First-principles data

compound  case  theory  remark  result
Al(N(CH₃)₂)2I* → Al(N(CH₃)₂)2* + I* step on η2-CuAl(001), Al/Cu-terminated, Miller indices for b < c < a  -  RPBE//rev-vdW-DF2  this method puts whole depositions too far uphill  ΔE_rxn (species adsorbed separately) -0.03 eV
amorphous silicon oxycarbide with 9% C and no H (modelled as Si42C10O64)  reaction Si-O + HBr → Si-Br + H-O of one molecule with one Si-O bond, at one 1.67 Å bond picked as typical, with the attacked Si bonded to 3 O and 1 C, and the leaving O to 2 Si at an angle of 131° to the bond  r2SCAN on r2SCAN+rVV10 geometries  the same calculation in r2SCAN+rVV10 missed its lab check on reaction energies; the glass is a bond-switching model  E(product) − E(empty glass) − E(free molecule) 1.39 eV